We ran GGA-PBEsol on the band of the bend of CH bonded to two C and Hf (the 2nd highest in wavenumber of 6 such; 2 modes per cell) at the reacting site after the step O-H* + HfCp2Cl2 → O-Hf(C5H5)2Cl* + HCl on (101) surface of α-cristobalite SiO2 with 4.9 Q³ silanols/nm² (1.6 nm² cell) (remark: such values missed their lab check in r2SCAN+rVV10; the product may have lower forms) and found that its harmonic band position averaged over modes with intensities as weights is 1229 cm⁻¹.